First-principles data

cubic rhodium aluminide (RhAl) [Pm3̄m], interstitial nitrogen (Nᵢ), energetically most favorable site, gaseous N₂ as the N reservoir / RPBE on rescaled r²SCAN geometries (remark: not checked against measurements) / solution energy (without zero-point energy): 3.06 eV / solution energy (with zero-point energy from r2SCAN): 3.08 eV
cubic trinickel silicide (Ni₃Si) [Pm3̄m], C at a vacancy trap on the Ni sublattice, C coordinated by 5 Ni, vacancy formation energy included, referenced to diamond and elemental Ni / RPBE on rescaled r²SCAN geometries (remark: not checked against measurements) / solution energy (without zero-point energy): 2.40 eV
an extra Al atom in borophosphosilicate glass with three B and two P to 14 Si, charge +2, Fermi level at mid-gap, mean over cells' lowest sites / r²SCAN+rVV10 on r²SCAN geometries (remark: not checked against measurements; the glass is a bond-switching model; an electronic state is unsure; charge or spin leaves the guest in some cells) / solution energy (against bulk Al): 0.73 eV / solution energy (against a free Al atom): -3.00 eV
TaN [P-6m2], Cu on Ta's site, rich limits set by the pure elements or spontaneous vacancies, ignoring other compounds / PBEsol on r²SCAN geometries (remark: not checked against measurements) / solution energy (Ta-rich, Cu from bulk Cu): 4.01 eV / solution energy (N-rich, Cu from bulk Cu): 1.35 eV
P atom inserted into amorphous W₂N, geometry-optimized from the largest cavities, site average / PBEsol on r²SCAN geometries (remark: not checked against measurements; a learned potential made the glass; the glass settled further at some sites) / solution energy (against bulk P): -1.03 eV
TiN [Fm-3m], interstitial Mo / PBEsol on r²SCAN geometries (remark: not checked against measurements) / solution energy (against bulk Mo): 10.60 eV
orthorhombic titanium monosilicide (TiSi) [Pnma], interstitial fluorine (Fᵢ), lowest-energy site, F coordinated by 4 Ti and 4 Si, F from HF with H₂ as by-product / RPBE on rescaled r²SCAN geometries (remark: not checked against measurements) / solution energy (without zero-point energy): 2.63 eV / solution energy (with zero-point energy from r2SCAN): 2.59 eV
densified amorphous SiO2, one triplet O2 molecule, at one cell's lowest site, centred 2.47 Å from the nearest atom of the undisturbed glass, closest contact O to O 2.65 Å / PBE0-D3(BJ) on r²SCAN+rVV10 geometries (remark: not checked against measurements; the glass is a bond-switching model; the search can miss sites where the gas takes an electron or reacts) / solution energy (from the free gas, negative if bound): 0.25 eV
cubic tantalum(IV) carbide (TaC) [Fm3̄m], interstitial fluorine (Fᵢ), lowest-energy site, F kicks out C and occupies its site, F coordinated by 6 Ta and 4 C, host C displaced off-lattice, F referenced to gas-phase F₂ / r2SCAN (remark: not checked against measurements) / solution energy (without zero-point energy): 2.57 eV / solution energy (with zero-point energy): 2.59 eV
orthorhombic molybdenum hemicarbide (Mo₂C) [Pbcn], substitutional aluminum impurity at the carbon site (AlC), Δμi ≤ 0 and vacancy E_f ≥ 0 as the only bounds on the rich limits, no limits from other compounds / optB86b-vdW on r²SCAN geometries (remark: not checked against measurements) / solution energy (Mo-rich, Al from bulk Al): 4.33 eV / solution energy (C-rich, Al from bulk Al): 4.89 eV
hexagonal tungsten monocarbide (WC) [P6̄m2], interstitial oxygen (Oᵢ), lowest-energy site, O coordinated by 3 W and 6 C, relative to gas-phase O₂ / PBEsol on rescaled r²SCAN geometries (remark: not checked against measurements) / solution energy (without zero-point energy): 2.09 eV / solution energy (with zero-point energy from r2SCAN): 2.18 eV
Ir atom inserted into amorphous Ti₃₈B₂₅N₃₇, geometry-optimized from the largest cavities, site average / r2SCAN (remark: not checked against measurements; a learned potential made the glass; the glass settled further at some sites) / solution energy (against bulk Ir): -0.12 eV
Ru atom inserted into amorphous HfAl₂O₅, q = +4, EF = Eg/2 above the VBM, average of the lowest-energy sites of all cells / PBEsol on r²SCAN geometries (remark: not checked against measurements; a learned potential made the glass; the glass settled further in some cells) / solution energy (against bulk Ru): 5.29 eV / solution energy (against a free Ru atom): -2.48 eV
phosphosilicate glass with one P to eight Si (modelled as Si32P4O74), one triplet O2 molecule, at one cell's lowest site, centred 3.09 Å from the nearest atom of the undisturbed glass, closest contact O to O 3.09 Å / PBE0-D3(BJ) on r²SCAN+rVV10 geometries (remark: not checked against measurements; the glass is a bond-switching model; the search can miss sites where the gas takes an electron or reacts) / solution energy (from the free gas, negative if bound): -0.22 eV
tetragonal AlN₂Ti [I4₁/amd], substitutional silicon impurity at the aluminum site (SiAl), ordered alloy / r2SCAN (remark: not checked against measurements) / solution energy (against bulk Si and bulk Al): 2.55 eV
Mo [Im-3m], interstitial S, most stable site, S next to 6 Mo, S taken from H2S with release of H2 / r2SCAN (remark: not checked against measurements) / solution energy (without zero-point energy): 4.17 eV / solution energy (with zero-point energy): 4.11 eV